We ran r²SCAN with HSE06 band edges on a missing oxygen atom in GaGeO3 (space group P-31m, no. 162) and found that its zero-phonon line energy E_ZPL for capture of an electron by the defect with charge +1 is 2.29 eV, its Franck–Condon relaxation energy on electron trapping by the +1 charge state is 1.08 eV, its average phonon energy for electron capture in charge state +1 is 49 meV, its HR factor S, lower limit (e⁻ capture, charge state +1) is 21.8, its classical barrier for nonradiative electron capture in the +1 charge state is 0.34 eV and its Eem (radiative e⁻ capture, initial charge +1) is 1.21 eV. When a tin-on-bismuth antisite defect in BiO6SbSn (space group P312, no. 149) is calculated with r²SCAN with HSE06 band edges (remark: further charges may be stable), the emission FWHM at 300 K for hole capture in charge state -1 is 0.55 eV. We ran HSE06 on the (001) surface of Ti3TaO8 (space group P2) (ending in 2 O over Ti, Ti, 2 O, 2 O and Ta, from the bulk band edges) and found that its valence band maximum below the vacuum level is 4.5 eV. We ran HSE06 on Br6Na2Te (space group R-3, no. 148) and found that its calculated Eg (1L) is 3.52 eV.